DFT results

HSE06 on r2SCAN geometries predicts that nickel interstitial at the Ga-core Lomer edge dislocation in gallium monophosphide (F-43m) (Burgers vector 1/2⟨110⟩, line along ⟨110⟩, glide plane (001), core structure: 5/7 ring, one defect per 15.4 Å of line) (remark: not checked against measurements; the crystal between the cell's cores is strongly sheared) has a stable q (core site, E_F − E_V = E_g/2) of 1 e, a most stable charge state in the bulk with the Fermi level at mid-gap of 0.00 e and a (+1/0) transition level above the bulk valence band maximum for the defect in bulk material of 0.70 eV.
RPBE//rev-vdW-DF2 predicts that the surface reaction Ir(CH2CHCH2)(CO)3(ads) → Ir(CH2CHCH2)(CO)2(ads) + CO(ads) on NH-covered Ir(211) (7.7 NH per nm²) (supercell area of 1.82 nm²) has a transition-state energy referenced to the vapor-phase reactant of -0.17 eV.